Crystal, Space group, Theory, Bulk modulus B_0 [GPa], measured
LiGaAl2As2Se2, P-4m2, r2SCAN, 54, -
Cu2V2O7, Fdd2, r²SCAN+U, 81, Cu2V2O7 (phase not stated): bulk modulus 64 GPa
Rb4NaGeO3(NH)(NH2), P-1, r2SCAN, 22, -
K2BaGd2O5, R3m, r2SCAN, 78, -
Nb3Mn, Cmmm, r2SCAN, 154, -
LaFe5P3, Cmcm, PBEsol, 191, -
Y2Fe4SnGe3, Amm2, r2SCAN, 101, -
V3MnB8, P6/mmm, r2SCAN, 255, -
BeB12N2, R-3m, r²SCAN+rVV10, 250, -
Zr3Mn3GaSn4, P6_3/mmc, r2SCAN, 99, -
Fe5Ta3O15, C2/c, r2SCAN, 144, -
Cs2S2, Immm, r²SCAN+rVV10, 15, -
LuCuMn2O4, P-3m1, r²SCAN+U, 124, -
SnGe3O8, Immm, r2SCAN, 234, -
Sr5Ti5O13, P-1, r²SCAN+U, 135, -
Sb3SeS3, P-1, r²SCAN+rVV10, 17, -
Na2LaTi2RuO9, P-3c1, r²SCAN+U, 177, -
Ti2TcO6, P-42_1m, r²SCAN+U, 239, -
K3AlTa4Si2O17, C2/m, r2SCAN, 220, -
FeCoIr2, I-4m2, r2SCAN, 255, -
CuSO4·5H2O, P-1, r²SCAN+rVV10, 39, -
RbBC7, P-6m2, r²SCAN+rVV10, 106, -
HfAsSe, Immm, r²SCAN+D4, 107, -
CaY3H8, Pm-3m, r2SCAN, 74, -